Computed values

ferroelectric lithium tantalate, P at the O position (P_O), in the growth that favours it most, with chemical potentials relative to the elements of -0.2 eV for P and -3.63 eV for O by r2SCAN with HSE06 band edges (remark: an unsure finite-size correction; not checked against measurements) => formation energy (charge +7, Fermi level at VBM) -19.16 eV
zincblende Si0.5Ge0.5, Ge self-interstitial (Ge_i), an ordered alloy, charge +1, spin 1/2, about Cs symmetry, nucleus: Si with 4 Ge at 2.40 to 2.51 Å and 1 Si at 2.44 Å, 2.44 Å from the atom with the most spin, mean of 2 alike by DFT-HSE06 (remark: this charge is never the stable one) => net unpaired spin inside the atomic Voronoi polyhedron 0.038 electrons, s contribution to the site's PAW-sphere spin magnetisation 0.005 electrons, spin-up minus spin-down p occupation in the atom's PAW sphere 0.007 electrons, d-projected spin magnetization within the atom's PAW sphere 0.003 electrons
AlH2(N(CH3)2) on RhAl(110) terminated by both Al and Rh by optB88-vdW//rev-vdW-DF2 (remark: the same calculation in rev-vdW-DF2 missed its lab check on binding energies) => ΔG of adsorption at 200 °C and a pressure of 10 Pa, harmonic adsorbate model -1.82 eV, ΔG of adsorption at 300 °C and a pressure of 10 Pa, harmonic adsorbate model -1.58 eV, ΔG of adsorption at 400 °C and a pressure of 10 Pa, harmonic adsorbate model -1.34 eV
the gas-phase dissociative electron attachment e⁻ + SnF2(NH2)2 → SnF2(NH2) + NH2⁻ by B2GP-PLYP-D3(BJ)//ωB97X-D3(BJ) (remark: not checked against measurements) => thermodynamic threshold (T = 0 K) 2.40 eV
B1-phase Al0.83Sc0.17N with Lu occupying 4.17% of cation sites, stress-free, one quasi-random Al38Sc8Lu2N48 cell by HSE06 on r2SCAN+rVV10 geometries (remark: not checked against measurements) => VBO vs. wurtzite phase, anion-site alignment 1.29 eV, conduction band minimum relative to that of the wurtzite phase, anion-aligned -0.75 eV
Si(100)-(2×1) with one Si–NH2 and one Si–H per dimer and all Si–NH2 sites along the same edge of the row, reaction Si-H* + SiMe3(NMe2) → Si-SiMe3* + HNMe2 (SiMe3(NMe2) = (dimethylamino)trimethylsilane), 1.18 nm² cell by rev-vdW-DF2//r2SCAN+rVV10 (remark: not checked against measurements) => energy of the adsorbed products relative to the separated reactants -0.30 eV, reaction energy to the fully separated products, referenced to the separated reactants 0.08 eV, E_des of the gaseous product 0.38 eV
gaseous MoO(acac), name: (acetylacetonato)oxomolybdenum by ωB97X-D3(BJ) (remark: a ground state's spin is unsure) => Hirshfeld atomic charge of Mo 0.62 e, Hirshfeld charge q of the O atom bonded only to the central Mo -0.40 e, Hirshfeld charge on the 2,4-pentanedionato ligand -0.23 e, Hirshfeld atomic spin population of molybdenum 1.03, Hirshfeld spin on the terminal O bound directly to the central Mo -0.02, Hirshfeld spin population on the acetylacetonato ligand -0.01
lone platinum atom on a free-standing one-layer 1T-PtSe2 membrane with two Se vacancies, one in each face and as near each other as possible by r2SCAN+rVV10 (remark: not checked against measurements; leaving the opening costs more) => energy barrier for passing through the monolayer from the landing site 1.86 eV
a-Si3N4 slab terminated by NH2 (4.3 nm⁻²) and NH (4.3 nm⁻²), reaction Mo(PhEt)2 → Mo(PhEt)* + PhEt (Mo(PhEt)2 = bis(ethylbenzene)molybdenum) at a full inhibitor layer of acetylacetone (enol) (bound by Hacac + NH2* → C5H7O2* + NH3; 3.4 per nm²), less one molecule per cell,, 1.16 nm² cell, gas at 10 Pa by transition-state theory on rev-vdW-DF2//r2SCAN+rVV10 (remark: not checked against measurements; crowded by its periodic images; from a constrained structure, not a true saddle; its edge-sharing tetrahedra may be unusually reactive; one patch of a glass that a learned potential made; the slab has a lower form; the true top may be higher; with estimated vibrations) => base-10 logarithm of the unimolecular rate constant from the adsorbed state in s⁻¹ at 250 °C -23.0
gaseous Mo(C2H4), name: (ethylene)molybdenum by ωB97M-V without VV10//ωB97X-D3(BJ) => total dipole moment 2.96 D
the reaction CH3CHCH3* → CH3CCH3* + H* on Al-terminated γ-TiAl(110) by harmonic transition-state theory on r2SCAN+rVV10//rev-vdW-DF2 (remark: the same calculation in rev-vdW-DF2 missed its lab check on barriers; the slab's lower magnetic state isn't used) => log10 kf(200 °C) in s⁻¹ 2.4, log10 kf(300 °C) in s⁻¹ 4.2, log10 kf(400 °C) in s⁻¹ 5.6, log10 of the reverse rate constant in s⁻¹ at 300 °C, per site at unit coverages 5.1
Si-doped wurtzite AlN with Si on 12.5% of cation sites and charge-compensating vacancies on 4.17% of cation sites, stress-free, one quasi-random Al40Si6N48 cell by DFT-HSE06 => stiffened longitudinal acoustic velocity along c 10.90 km/s